First-principles data

Formula, Space group, Method, Result
Bi3(TeO6)(BO3), P63, r²SCAN, compression modulus 70 GPa
InGaAsP(102) surface, I2₁2₁2₁, r2SCAN+rVV10, ionization potential (IP) 5.31 eV
Pb3CdSe4, R-3m, strained cells' stresses (r2SCAN+rVV10), AMSET input longitudinal modulus 92 GPa
Th3Bi2As, P-3m1, r2SCAN+rVV10, calculated electronic band gap 0.00 eV
Ca₂Pt₆As₃, P6̄2m, r²SCAN, calculated density 12.02 g/cm^3; ΔE vs. competing phases 64 meV per atom; E_coh per atom 5.00 eV per atom; DOS at the Fermi level 0.33 per eV per atom
Ti₂ON, P4/mmm, r²SCAN, "ωp,mid/ωp,max (principal values) 0.91; solar absorptivity of a planar surface 15 %; T_vis (daylight, 10 nm thick film) 51 %; localized surface plasmon resonance quality factor −ε1/ε2 at 633 nm 3.56; spectral reflectance at 633 nm 88 %; avg. imaginary dielectric constant from band-to-band transitions (800–2500 nm) 29.2"
CaMg₃O₄(101) surface, Imm2, r²SCAN, surface energy γ 0.95 J m⁻²
AgZnGaTe3, Cm, HSEsol, calculated smallest direct gap 0.93 eV; calculated density 5.95 g/cm^3; ΔE vs. competing phases 17 meV per atom
ordered Mg₀.₈Hg₀.₂S, C2/m, G₀W₀@r2SCAN (with r2SCAN's spin-orbit coupling added), calculated minimum direct band gap (G0W0+SOC) 4.16 eV; calculated offset of the smallest direct gap above the band gap in G0W0 with SOC 0.63 eV
Hf₂TiO₆, P4₂/mnm, HSE, magnetic moment per atom 0.00 μB per atom
Ga3SiCN3, Pmn21, r²SCAN, static relative permittivity 10.0
Hf₃O(011̄2) surface, R3̄c, GGA-PBEsol, work function 3.71 eV
Cu₂HgGeSe₂S₂, C2, HSE, calculated electronic band gap 0.82 eV
Y3MgN, Pm-3m, r²SCAN, shear elastic modulus 53 GPa; Young's modulus E 129 GPa
BaZr₄Te₈, R3̄m, r2SCAN+rVV10, shear elastic modulus 18 GPa; Young's modulus E 45 GPa
Ge(TeO₃)₂, P2₁/c, DD-r2SCANH with spin-orbit coupling, DD-r2SCANH minimum direct gap minus fundamental gap 0.06 eV